Simulation summary

Cd5SeS2Te2 (space group Cm)
functional: r2SCAN
calculated band-gap energy: 0.69 eV

YRhGa (space group Pnma), (010) surface, 8.5 Å film
functional: r²SCAN+SOC
calculated band-gap energy: 0.00 eV

Ta2WMn intermetallic (space group Fm-3m, #225), (110) slab, thickness t = 6.6 Å
functional: HISS
calculated band-gap energy: 0.00 eV

Fe8N (space group I4/mmm), (101) surface, 8.3 Å film
functional: HISS
calculated band-gap energy: 0.00 eV

magnesium gallium telluride (MgGa2Te4) (space group I-42m, #121), (101) slab, thickness t = 21.4 Å
functional: HISS
calculated band-gap energy: 1.85 eV

TmSb (thulium antimonide) (space group Fm-3m, #225)
functional: HSE06
calculated band-gap energy: 0.00 eV

potassium rhodium telluride (KRhTe2) (space group P-3m1, #164), (10-10) slab, thickness t = 14.1 Å
functional: HSE03+SOC
calculated band-gap energy: 0.40 eV

lanthanum gold silicide (La2AuSi2) (space group C2/m, #12)
functional: HSE06
calculated band-gap energy: 0.00 eV

Ru5Pt2 intermetallic (space group Immm, #71), (010) slab, thickness t = 9.5 Å
functional: HSE06
calculated band-gap energy: 0.00 eV

MoCr intermetallic, (010) slab, roughly 11 Å in thickness, a {110} face of the cubic parent, outermost chromium substituted with vanadium
functional: LDA
calculated band-gap energy: 0.00 eV

Ir4Rh3 (space group I4/mmm), (001) surface, 13.3 Å film
functional: PBEsol
calculated band-gap energy: 0.00 eV

TaW2Mo intermetallic (space group F-43m, #216), (110) slab, thickness t = 11.2 Å
functional: HSE06
calculated band-gap energy: 0.00 eV

CoNi2 intermetallic, (0001) slab, roughly 12 Å in thickness, a {111} face of the cubic parent, outermost nickel substituted with iron
functional: PBEsol
calculated band-gap energy: 0.00 eV

cobalt nickel telluride (CoNi2Te2) (space group Ibam, #72), (110) slab, thickness t = 10.3 Å
functional: r2SCAN
calculated band-gap energy: 0.00 eV

hafnium iridium silicide (Hf2IrSi2) (space group Immm, #71), (100) slab, thickness t = 7.5 Å
functional: LDA
calculated band-gap energy: 0.00 eV

Ge2 Ir1 La1 Si1 (100) (space group I4mm, #107), thickness t = 4.4 Å
functional: PBEsol
calculated band-gap energy: 0.00 eV

ordered In0.5Ga0.5As (010) (space group Pmc21, #26), thickness t = 14.4 Å
functional: r2SCAN
calculated band-gap energy: 0.84 eV
observed: In0.5Ga0.5As (alloy, F-43m): band gap = 0.72 eV (polycrystal, 300 K, direct, n = 5e16 to 2.5e18 cm-3, photoconductivity)

LuPb2 (space group I4/mmm)
functional: HISS
calculated band-gap energy: 0.00 eV

Li2PtH6 (lithium hexahydridoplatinate(IV)) (space group Fm-3m, #225), (111) slab, thickness t = 3.8 Å
functional: GLLB-SC
calculated band-gap energy: 6.29 eV

Sc3Sn3Si2 (space group P-62m)
functional: r2SCAN
calculated band-gap energy: 0.00 eV

Ti2TaNbO8 (space group Immm)
functional: HSE06
calculated band-gap energy: 0.00 eV

GdGa2 intermetallic (space group P6/mmm, #191), (10-11) slab, thickness t = 10.8 Å
functional: HSE06
calculated band-gap energy: 0.00 eV

MgTl2SiTe4 (space group I-42m)
functional: HISS
calculated band-gap energy: 1.25 eV

TiNbNi2Zn2 intermetallic, (10-10) slab, thickness ~15 Å, Co replacing the outermost Ni atoms
functional: PBEsol
calculated band-gap energy: 0.00 eV